[LDA] tetragonal Mg8LaZn4 (I4/mmm), neutral H interstitial, 52-atom cell, from the pure elements (remark: doubtful: it includes the strain energy of another functional's geometry): defect formation energy = -0.29 eV